At the SOGGA level, Au4Cu2Li3 in C2/m (remark: doubtful: it includes the strain energy of another functional's geometry) shows an E_form of -0.28 eV per atom. According to HSE03, CaZrSe3 in Pnma (on the lattice of SrZrSe3) has a calculated band gap E_g of 1.04 eV. At the DFT-r2SCAN level, Ni3Pd6Sn2Bi in P3m1, No. 156 shows a volume per atom of 15.4 A^3/atom. At the MACE-MPA-0 (machine-learned potential) level, PbHgSe2 in Pmc21 (remark: without LO-TO splitting) shows an ω_max(Γ) of 160 cm-1. According to DFT-PBEsol, LaTiZr6 in P-6m2, No. 187 has a volume per atom of 22.8 A^3/atom. According to MS-B86bl, Bi4Te3 in R-3m, No. 166 has a calculated band gap E_g of 0.00 eV. At the DFT (LDA) level, r-BN in R3m (at 4.5 GPa) shows a conduction-band effective mass of 0.46 mₑ. According to DFT-PBEsol, Fe4Ga3Ge in P4/mmm has an electronic density of states near the Fermi level (within about 0.2 eV) of 1.000 states/eV per atom, a spin polarisation of the electronic states near the Fermi level of -53.34 %, an arithmetic mean of the Voigt and Reuss shear moduli of 93.88 GPa, a Hill-averaged Young's modulus of 243.5 GPa, an elastic stiffness coefficient c11 of 291.6 GPa and an elastic stiffness coefficient c12 of 156.7 GPa. According to DFT-HSE06, Co3PdPt2 in Amm2 (no spin) has an electronic density of states near the Fermi level (within about 0.4 eV) of 0.777 states/eV per atom. At the DFT-r2SCAN level, Mo3Cd in Pm-3n, No. 223 shows an electronic density of states near the Fermi level (within about 0.2 eV) of 0.565 states/eV per atom. At the DFT-r2SCAN level, NiPtSi2 in Pmc21, No. 26 shows a bulk elastic modulus of 186 GPa. At the SevenNet-l3i5 (machine-learned potential) level, Ti2Ru7 in Fmmm, No. 69 shows an E_form of -0.11 eV per atom. According to DFT-HSE06, ZnLuAlSe4 in I-4, No. 82 (pressurized to 2 GPa) has a calculated minimum direct band gap of 2.868 eV and a median optical transition energy E_med of 5.689 eV. According to r²SCAN+D3(BJ), Bi3SbSe2Te4 in Pm, No. 6 has a volume per atom of 32.5 A^3/atom. At the SevenNet-0 (machine-learned potential) level, La2AuAgSi2 in P-6m2 shows an elastic stiffness coefficient c44 of 23.71 GPa, a Poisson's ratio ν_H in the Hill approximation of 0.362, a v_L (polycrystal) of 3.798 km/s, a v_t (polycrystal) of 1.766 km/s and a Debye temperature from elastic wave velocities of 205.8 K. According to PET-OMAD-S (machine-learned potential), HfNb2AlC2 in P63/mmc, No. 194 has an arithmetic mean of the Voigt and Reuss shear moduli of 118.0 GPa, a Hill-averaged Young's modulus of 289.0 GPa, an elastic stiffness coefficient c11 of 319.1 GPa, an elastic stiffness coefficient c12 of 91.30 GPa, an elastic stiffness coefficient c13 of 113.7 GPa and an elastic stiffness coefficient c33 of 299.2 GPa.